Calculated properties

SiSn in R-3m (-1% uniaxial strain along [0001]) was studied in LAK, where its volume equals 28.1 Å³ per atom. Within r²SCAN, monoclinic As2GeSb in Cm is found to have a volume of 24.2 Å³ per atom. Within HSE06, Ba4ZnO5 in I4 is found to have a volume of 19.2 Å³ per atom. cubic Ca2Ir in Fm-3m was studied in PET-OMAD-S (machine-learned potential), where its volume equals 25.8 Å³ per atom.